First-principles data

- wurtzite gallium(III) nitride, In_Ga–B_Ga pair, charge 0, C1 symmetry, atom: the defect's B, with 4 N as neighbours: r²SCAN (remark: the defect has a further local mode, which wasn't calculated) Einstein frequency along the stiffest axis (all other atoms fixed) 670 1/cm, Einstein wavenumber along the intermediate principal axis (all other atoms fixed) 621 1/cm, lowest principal Einstein frequency of the atom with the rest of the lattice held fixed 594 1/cm